Calculated properties

We ran r2SCAN on hexagonal Sc3CuAu2In3 (space group P-62m, no. 189) and found that its V_zz at the Au nucleus is 15.4 ×10²¹ V/m², its (V_xx − V_yy)/V_zz at the Au site is 0.00, its abs(C_Q) for Au is 204 MHz and its highest-frequency Au NQR line is 102 MHz.

When orthorhombic Rh3Pt2Ga3 (space group Immm, no. 71) is calculated with r2SCAN, the V_zz at the Pt nucleus is 8.37 ×10²¹ V/m² and the (V_xx − V_yy)/V_zz at the Pt site is 0.97.

When RhIr2Cu (space group C2/m) is calculated with r2SCAN, the V_zz at the Ir nucleus is 6.14 ×10²¹ V/m², the (V_xx − V_yy)/V_zz at the Ir site is 0.14, the abs(C_Q) for Ir is 121 MHz and the highest-frequency Ir NQR line is 60.8 MHz.

When La11Ir4In9 (space group Cmmm) is calculated with r2SCAN, the V_zz at the Ir nucleus is 37.9 ×10²¹ V/m², the (V_xx − V_yy)/V_zz at the Ir site is 0.54, the abs(C_Q) for Ir is 747 MHz and the highest-frequency Ir NQR line is 391 MHz.

We ran r2SCAN on cubic Nd4Os6O19 (space group I23, no. 197) and found that its V_zz at the Os nucleus is -20.9 ×10²¹ V/m², its (V_xx − V_yy)/V_zz at the Os site is 0.88, its abs(C_Q) for Os is 436 MHz and its highest-frequency Os NQR line is 244 MHz.

We ran r2SCAN on orthorhombic ZrPt2Cu (space group Pmmn, no. 59) and found that its V_zz at the Pt nucleus is -10.2 ×10²¹ V/m² and its (V_xx − V_yy)/V_zz at the Pt site is 0.35.

We ran r2SCAN on hexagonal ZrIr3B2 (space group P6/mmm, no. 191) and found that its V_zz at the Ir nucleus is 11.0 ×10²¹ V/m² and its (V_xx − V_yy)/V_zz at the Ir site is 0.48.

When La6AuN (space group R-3) is calculated with r2SCAN, the V_zz at the Au nucleus is 11.2 ×10²¹ V/m² and the (V_xx − V_yy)/V_zz at the Au site is 0.00.

We ran r²SCAN+rVV10 on Ag2AuPSe4 (space group I-4) and found that its V_zz at the Au nucleus is -3.93 ×10²¹ V/m², its (V_xx − V_yy)/V_zz at the Au site is 0.00, its abs(C_Q) for Au is 52.0 MHz and its highest-frequency Au NQR line is 26.0 MHz.

We ran r2SCAN on monoclinic La2RhCuAu (space group P2_1/m, no. 11) and found that its V_zz at the Au nucleus is -17.0 ×10²¹ V/m², its (V_xx − V_yy)/V_zz at the Au site is 0.70, its abs(C_Q) for Au is 224 MHz and its highest-frequency Au NQR line is 121 MHz.

We ran r2SCAN on tetragonal La2Ni3AuSb4 (space group P-4m2, no. 115) and found that its V_zz at the Au nucleus is -5.57 ×10²¹ V/m² and its (V_xx − V_yy)/V_zz at the Au site is 0.00.

We ran r²SCAN+rVV10 on MgHg3Te4 (space group P-43m) and found that its V_zz at the Hg nucleus is 1.13 ×10²¹ V/m², its (V_xx − V_yy)/V_zz at the Hg site is 0.00, its abs(C_Q) for Hg is 10.6 MHz and its highest-frequency Hg NQR line is 5.30 MHz.

When CuPdIrS4 (space group Imma) is calculated with r2SCAN, the V_zz at the Ir nucleus is -11.2 ×10²¹ V/m² and the (V_xx − V_yy)/V_zz at the Ir site is 0.13.

We ran r2SCAN on orthorhombic TiTaVIr (space group Pmmm, no. 47) and found that its V_zz at the Ir nucleus is 29.9 ×10²¹ V/m², its (V_xx − V_yy)/V_zz at the Ir site is 0.41, its abs(C_Q) for Ir is 589 MHz and its highest-frequency Ir NQR line is 303 MHz.

We ran r2SCAN on monoclinic BiOsSe (space group P2_1/c, no. 14) and found that its V_zz at the Os nucleus is -9.64 ×10²¹ V/m² and its (V_xx − V_yy)/V_zz at the Os site is 0.31.

We ran r²SCAN+rVV10 on monoclinic AgAuBr4 (space group C2/c, no. 15) and found that its V_zz at the Au nucleus is -0.59 ×10²¹ V/m², its (V_xx − V_yy)/V_zz at the Au site is 0.84, its abs(C_Q) for Au is 7.75 MHz and its highest-frequency Au NQR line is 4.31 MHz.

We ran r2SCAN on AgHg2F6 (space group P42/mnm) and found that its V_zz at the Hg nucleus is -24.8 ×10²¹ V/m², its (V_xx − V_yy)/V_zz at the Hg site is 0.77, its abs(C_Q) for Hg is 232 MHz and its highest-frequency Hg NQR line is 127 MHz.

When IrCu2Zn5 (space group I4/mmm) is calculated with r2SCAN, the V_zz at the Ir nucleus is -1.77 ×10²¹ V/m², the (V_xx − V_yy)/V_zz at the Ir site is 0.00, the abs(C_Q) for Ir is 35.0 MHz and the highest-frequency Ir NQR line is 17.5 MHz.

When tetragonal Ca2YZn (space group P4mm, no. 99) is calculated with r2SCAN, the V_zz at the Y nucleus is 2.96 ×10²¹ V/m², the V_zz at the Zn nucleus is 0.82 ×10²¹ V/m², the abs(C_Q) for Zn is 2.43 MHz and the highest-frequency Zn NQR line is 0.728 MHz.

We ran r²SCAN+rVV10 on LiTl2HgBr5 (space group Cmc21) and found that its V_zz at the Hg nucleus is -12.5 ×10²¹ V/m² and its (V_xx − V_yy)/V_zz at the Hg site is 0.57.

We ran r²SCAN+rVV10 on tetragonal Na4HgI4 (space group I4/m, no. 87) and found that its V_zz at the Hg nucleus is -3.92 ×10²¹ V/m² and its (V_xx − V_yy)/V_zz at the Hg site is 0.00.

We ran r²SCAN+rVV10 on hexagonal BaPtSb (space group P6_3/mmc, no. 194) and found that its V_zz at the Pt nucleus is 20.0 ×10²¹ V/m² and its (V_xx − V_yy)/V_zz at the Pt site is 0.00.

We ran r2SCAN on rhombohedral SrRhPt2Ga4 (space group R-3m, no. 166) and found that its V_zz at the Pt nucleus is 0.55 ×10²¹ V/m² and its (V_xx − V_yy)/V_zz at the Pt site is 0.00.

We ran r2SCAN on Mg4Au2Ga (space group R-3m) and found that its V_zz at the Au nucleus is -0.74 ×10²¹ V/m², its (V_xx − V_yy)/V_zz at the Au site is 0.00, its abs(C_Q) for Au is 9.82 MHz and its highest-frequency Au NQR line is 4.91 MHz.

We ran r2SCAN on monoclinic La4Au2In5 (space group P2/m, no. 10) and found that its V_zz at the Au nucleus is 25.9 ×10²¹ V/m², its (V_xx − V_yy)/V_zz at the Au site is 0.24, its abs(C_Q) for Au is 343 MHz and its highest-frequency Au NQR line is 173 MHz.

We ran r2SCAN on tetragonal Sc2Mg2Cu2AuZn (space group P-4m2, no. 115) and found that its V_zz at the Au nucleus is 0.75 ×10²¹ V/m², its (V_xx − V_yy)/V_zz at the Au site is 0.00, its abs(C_Q) for Au is 9.87 MHz and its highest-frequency Au NQR line is 4.94 MHz.

When tetragonal Hf2NbPt (space group P4/mmm, no. 123) is calculated with r2SCAN, the V_zz at the Pt nucleus is -30.9 ×10²¹ V/m² and the (V_xx − V_yy)/V_zz at the Pt site is 0.00.

We ran r2SCAN on MoNiIr2 (space group I4/mmm) and found that its V_zz at the Ir nucleus is 3.76 ×10²¹ V/m², its (V_xx − V_yy)/V_zz at the Ir site is 0.00, its abs(C_Q) for Ir is 74.3 MHz and its highest-frequency Ir NQR line is 37.1 MHz.

We ran r²SCAN+rVV10 on tetragonal Sr2IrBiN (space group P4/mmm, no. 123) and found that its V_zz at the Ir nucleus is -57.2 ×10²¹ V/m² and its (V_xx − V_yy)/V_zz at the Ir site is 0.00.

When orthorhombic RhAuGa4 (space group Imma, no. 74) is calculated with r2SCAN, the V_zz at the Au nucleus is -11.6 ×10²¹ V/m², the (V_xx − V_yy)/V_zz at the Au site is 0.06, the abs(C_Q) for Au is 153 MHz and the highest-frequency Au NQR line is 76.4 MHz.

We ran r2SCAN on BaPtSn2Ge (space group I4mm) and found that its V_zz at the Pt nucleus is -7.68 ×10²¹ V/m² and its (V_xx − V_yy)/V_zz at the Pt site is 0.00.

We ran r2SCAN on SrRhIrSi2 (space group I-4m2) and found that its V_zz at the Rh nucleus is -0.71 ×10²¹ V/m².